Calculated properties

amorphous SiBCN with 8 at.% H (Si28B24N54C8H10 model), reaction B-N + HBr → B-Br + H-N of one molecule with one B-N bond, at one 1.43 Å bond picked as typical, with the attacked B bonded to 2 N and 1 C, and the leaving N to 2 B and 1 Si at angles of 107° and 120° to the bond, in the product | r2SCAN+rVV10 (remark: the glass is a bond-switching model; other bonds change too; the attacked bond doesn't fully break) | net atomic charge on the attacked B (Bader) 2.02 e | net atomic charge of the leaving N from Bader analysis -1.98 e | net Bader charge on the reacting molecule's Br -0.52 e | Bader charge q(H) of the transferred atom 0.44 e